crystal  symmetry  system  theory  remark  substitution energy [eV]
wurtzite MgSe  P63mc, no. 186  Ge_Se, 1 in 24  r²SCAN+rVV10  doubtful: it includes the strain energy of another functional's geometry  5.25
Y2CBr2  R-3m, no. 166  As_C, 1 in 7  r2SCAN meta-GGA  doubtful: it includes the strain energy of another functional's geometry  -1.75
In3GaSe4  P-1, no. 2  Cd_In (site 3 of 3), 1 in 12  rVV10  doubtful  0.58
C14 Be2W  P63/mmc, no. 194  Cr_W, 1 in 12  PET-OMat-S (machine-learned potential)  -  0.52
LaYPd2  P4/mmm, no. 123  Ni_Pd, 1 in 16  PET-OMat-S (machine-learned potential)  -  1.09
mcbirneyite (Cu3V2O8)  -  Al_Cu (4-fold site), 1 in 6  DFT (PBEsol)  -  -5.39
Ti3HfCN3  Pm-3m, no. 221  Zr_Hf, 1 in 4  PET-MAD-S 1.6 (machine-learned potential)  -  0.23
Ruddlesden-Popper Ba2SnO4  -  Pb_Sn, 1 in 5  r2SCAN meta-GGA  -  2.79
CaLa2Se4  P2/m, no. 10  Ag_Ca, 1 in 4  BLYP  doubtful: it includes the strain energy of another functional's geometry  4.99
PtNi3Si2  P4mm  Ge substituting for Si (next to 5 Ni and 4 Pt), 1 in 8  DFT-LDA  doubtful: it includes the strain energy of another functional's geometry  0.95
Y3SnTe2  C2/m, no. 12  Zr_Y (site 2 of 2), 1 in 15  DFT (PBEsol)  -  1.46
NbSiSe  P4/nmm  Ga substituting for Si, 1 in 8  rev-vdW-DF2  doubtful: it includes the strain energy of another functional's geometry  0.45
CsCl-type VRu  -  Mn_V, 1 in 16  PET-OMat-S (machine-learned potential)  -  -0.07
rutile GeO2  P42/mnm, no. 136  Nb_Ge, 1 in 16  r2SCAN meta-GGA  -  -2.05
SrPt4In  F-43m, no. 216  Tl_In, 1 in 4  LAK  doubtful: it includes the strain energy of another functional's geometry  0.43
chalcopyrite CuBS2  -  In_B, 1 in 8  DFT (PBEsol)  -  0.75